DFT results

rev-vdW-DF2 predicts that Co atom adsorbed on the Si-terminated CoSi2(111) surface has a shortest bond from adsorbate Co to surface Si of 2.18 Å and a shortest bond from adsorbate Co to surface Co of 2.51 Å.
rev-vdW-DF2 predicts that Co(CH2CHCH2)(CO) on Co/Si-terminated CoSi(100) has a shortest bond from adsorbate Co to surface Si of 2.21 Å, a shortest bond from adsorbate Co to surface Co of 2.52 Å, a shortest bond from adsorbate C to surface Si of 1.93 Å, a shortest bond from adsorbate C to surface Co of 1.96 Å, a shortest bond from adsorbate H to surface Co of 1.75 Å and a longest Co-C bond length within the adsorbate of 2.11 Å.
r²SCAN+rVV10 gives dicobalt hexacarbonyl tert-butylacetylene adsorbed on bare Si(100), with buckled dimers (p(2×2)) (coverage 0.42 × 10¹⁴ cm⁻², molecular state) (remark: partly dissociated, with a bond stretched by over 18%) a shortest bond from adsorbate Co to surface Si of 2.40 Å, a shortest bond from adsorbate C to surface Si of 1.85 Å, a shortest bond from adsorbate O to surface Si of 1.74 Å, a largest change in Co-C bond length on adsorption of 1.042 Å, a largest change in C-O bond length on adsorption of 0.207 Å and a largest change in Co-Co bond length on adsorption of 0.150 Å.